Calculated properties

MgZn3Se3Te [#38], neutral vacant magnesium site (VMg), relative to the pure elements, supercell of 32 atoms
functional: DFT (PBEsol)
formation energy: 4.21 eV

(110)-oriented TiNi4 surface [#87], d_slab = 11.9 Å
functional: HSE12s
work function: 3.98 eV

Ba2SiO2S2 [#11], arsenic replacing sulfur (AsS) (5-fold site), site fraction 1/8
functional: hybrid DFT (HSE06)
theoretical widest gap near the Fermi level: 2.105 eV
theoretical gap between filled and empty levels: 1.315 eV
net spin moment of the cell: 1 μB
largest spin moment on one atom: 0.370 μB

HfPtPd2 [Cmcm], (001) surface, 4.6 Å film
functional: DFT (r2SCAN)
work function: 4.91 eV

Ga5N2PAs2 [#8], neutral vacant nitrogen site (VN) (site 1 of 2), relative to the pure elements, supercell of 30 atoms
functional: SOGGA
remark: doubtful: it includes the strain energy of another functional's geometry
formation energy: 0.83 eV

AcCN2F [#11]
functional: r²SCAN+rVV10
theoretical widest gap near the Fermi level: 3.908 eV
theoretical gap between filled and empty levels: 3.908 eV

Ta4Mo [#87]
functional: EAM (force field)
elastic constant C44: 92.27 GPa
Poisson's ratio (Hill average): 0.334
longitudinal speed of sound in a polycrystal: 4.438 km/s
transverse speed of sound in a polycrystal: 2.216 km/s
elastic Debye temperature: 285.1 K

Hf2ZrTaS8 [#12]
functional: HSE06+D3(BJ)
density of states within about 0.4 eV of the Fermi level: 0.276 states/eV per atom

Fe6Co [#148]
functional: PBEsol+DMFT
largest lasting moment of a d shell in the paramagnet: 1.755 μB
largest instantaneous moment of a d shell: 2.332 μB

Y6Cu2Zn3Ag [#107]
functional: r²SCAN+D3(BJ)
volume: 21.8 Å³ per atom

Ba5As2 [P-1], neutral Ba vacancy (3-fold site), 28-atom cell
functional: DFT (LDA)
density of states within about 0.4 eV of the Fermi level: 0.847 states/eV per atom

Sr2AlBiO6 [#87]
functional: r²SCAN+rVV10
mean electron effective mass: 0.38 electron masses